compound  symmetry  observed  theory  remark  net magnetic moment μ [μB per atom]
gallium(II) bromide (GaBr2)  Pnna  -  r2SCAN+rVV10  -  0.00
tribromofluoromethane (CBr3F)  Pnma  -  r2SCAN+D4  -  0.00
CuSb  P6_3/mmc  -  r2SCAN+rVV10  -  0.00
ScMnCo4  P-6m2  -  DFT (r2SCAN)  -  1.58
TaTe3  P6_3/mcm  -  r2SCAN+rVV10  -  0.00
barium sulfate (BaSO4)  P2_1/m  -  DFT-PBE  -  0.00
ordered Ba0.5Sr0.5ZrO3  Pmc2_1  -  DFT (r2SCAN)  -  0.00
Y3Co2B2N3  I4/mmm  -  DFT (r2SCAN)  -  0.02
RbVF3  Pm-3m  -  r2SCAN+U+rVV10  -  0.00
α-beryllium sulphate  -  -  r2SCAN+rVV10  -  0.00
BaGdAuSe3  Cmcm  -  DFT (r2SCAN)  the magnetic order is undecided  0.00
iron(III) oxide (Fe2O3)  C2/m  Fe2O3 (γ, defect spinel, Fd-3m): saturation moment per atom 0.472 μB (4.2 K)  r2SCANh  -  0.00
YbScS2  R-3m  -  DFT (r2SCAN)  -  0.00
cobalt iodide (CoI2)  I-42d  -  r2SCAN+U+rVV10  -  0.00
Mn2BeB2  Cmcm  -  DFT (r2SCAN)  -  0.00
alpha-MoCl3  C2/m  -  HSE06+D3  -  0.00
calcium metagermanate (CaGeO3)  Cmcm  -  hybrid DFT (HSE06)  -  0.00
ordered BaHf0.5Ti0.5O3  Fm-3m  -  DFT (r2SCAN)  -  0.00
La2Pd2O5  P4_2/m  -  DFT (r2SCAN)  -  0.00
K3TlV2O8  P-3m1  -  DFT (r2SCAN)  -  0.00
Ba2Ni2O5  I4_1/amd  -  DFT-PBEsol  -  0.00
ordered Mg0.5Zn0.5S  P4_12_12  -  DFT-PBE  -  0.00
Li4Ag2F11  P1  -  DFT (r2SCAN)  -  0.00
RbMnN  P4/nmm  -  r2SCAN+rVV10  -  0.00
Zr6O  R-3  -  DFT (r2SCAN)  -  0.00
Ca2MnSbO6  P-1  -  r2SCAN+U  -  0.40
HgSi2O4  P6/mmm  -  r2SCAN+rVV10  -  0.00
BaAlSn  P3m1  -  DFT (r2SCAN)  -  0.00
LiRhZr2S6  R-3  -  r2SCAN+rVV10  -  0.00
LuRh2B2  Fddd  -  DFT (r2SCAN)  -  0.00
Bi2GaO6  P4_2/mnm  -  DFT (r2SCAN)  -  0.00
Ba2Mn2O5  C2  -  DFT (r2SCAN)  -  0.00